Simulation summary

| formula | space group | theory | result |
|---|---|---|---|
| triclinic K2ZnCr4O14·2H2O | P-1 | r2SCAN + SOC | VB spin splitting 0.00 meV; valence-band spin-splitting coefficient α 0.00 eV Å; conduction-band spin splitting Δc 0.00 meV; coefficient α of the linear-in-k spin splitting in the conduction band 0.00 eV Å |
| orthorhombic AgAsS | Pnma | r2SCAN + SOC | VB spin splitting 0.00 meV; valence-band spin-splitting coefficient α 0.00 eV Å; conduction-band spin splitting Δc 0.00 meV; coefficient α of the linear-in-k spin splitting in the conduction band 0.00 eV Å |
| rhombohedral LaAsO3 | R3m | r2SCAN + SOC | VB spin splitting 6 meV; conduction-band spin splitting Δc 0.00 meV; coefficient α of the linear-in-k spin splitting in the conduction band 0.05 eV Å |
| monoclinic K2AgPaSe4 | P2/m | r2SCAN + SOC | VB spin splitting 0.00 meV; valence-band spin-splitting coefficient α 0.00 eV Å; conduction-band spin splitting Δc 0.00 meV; coefficient α of the linear-in-k spin splitting in the conduction band 0.00 eV Å |